Calculated properties

We ran DFT-r2SCAN on an In atom (neighbours O at 2.05, 2.10, 2.14, 2.16, 2.41 and 2.60 Å; nearest metal Zn at 2.91 Å; 3.26 Å from the defect) at interstitial H (charge +1; as a hydroxyl; nearest metals Zn at 2.3 Å, In at 2.5 Å, Zn at 2.8 Å, In at 2.9 Å and Zn at 3.1 Å) in a-InGaZnO4 (cooling rate 270 K/ps) (remark: such values missed their lab check, which had only other elements; a learned potential made the glass) and found that its indium-115 quadrupolar coupling C_Q is -140 MHz and its electric field gradient asymmetry parameter is 0.40.

We ran r2SCAN with semicore states on an In atom (bonded to 5 O at 2.11 to 2.22 Å) in amorphous In-Ga-Zn oxide (In:Ga:Zn = 2:1:1) (defect-free, quenched sample 1) (remark: such values missed their lab check, which had only other elements; a learned potential made the glass) and found that its indium-115 quadrupolar coupling C_Q is 281 MHz.

When an In atom (bonded to 6 O; to 7 O without the defect; 2.31 Å from the defect) at an O vacancy (charge +2; the missing O was bonded to 3 In and 1 Zn; nearest metals Zn at 2.1 Å, In at 2.2 Å, In at 2.3 Å, In at 2.3 Å and Ga at 3.4 Å) in amorphous In-Ga-Zn-O (In:Ga:Zn = 10:1:1) is calculated with DFT-r2SCAN (remark: such values missed their lab check, which had only other elements; a learned potential made the glass), the indium-115 quadrupolar coupling C_Q is 112 MHz and the electric field gradient asymmetry parameter is 0.79.

When an In atom (bonded to 6 O at 2.05 to 2.33 Å) in amorphous In-Ga-Zn oxide (In:Ga:Zn = 1:1:2) (defect-free, quenched sample 4) is calculated with HSE06 on r2SCAN geometries (remark: such values missed their lab check, which had only other elements; a learned potential made the glass), the indium-115 quadrupolar coupling C_Q is -296 MHz.